one-shot HSE06 on r2SCAN+rVV10 orbitals and geometries gives a slab model of the monoclinic HfO2 (110) surface (P21/c, free-standing, 8 cation layers) (at -3% biaxial strain, bare) (remark: not checked against measurements; the k-mesh can miss a band edge) an energy from the valence band maximum to the vacuum level (average of both surfaces) of 6.68 eV, an electron affinity referenced to the mean vacuum level of the two surfaces of 1.45 eV and a calculated VBM–CBM gap (counting any surface states) of 5.23 eV.